Computed values

[DD-PBE0 on HSE06 geometries] 4H-carborundum (P63mc), vacancy-Ge pair (V_C–Ge_Si), 4H polytype, charge -1, spin 1/2, on the hexagonal site of C and the hexagonal site of Si, about C1 symmetry, nucleus: Si with 4 C at 1.88 to 1.90 Å, 3.09 Å from the atom with the most spin (remark: the isotropic part lacks core polarization): ²⁹Si Fermi contact term = -32.0 MHz, anisotropic part b of the silicon-29 hyperfine interaction (where A∥ = a + 2b) = -3.08 MHz
[optB88-vdW//r2SCAN+rVV10] bare TiN(100), reaction [C2H2N3]* + MoCl5 → Cl* + [C2H2N3]MoCl4* at a full inhibitor layer of 1,2,4-triazole (bound by triazole → C2H2N3* + ½ H2; 5.6 per nm²), 1.78 nm² cell (remark: not checked against measurements; from a constrained structure, not a true saddle; its electronic state is in doubt): activation barrier from the adsorbed state = 4.98 eV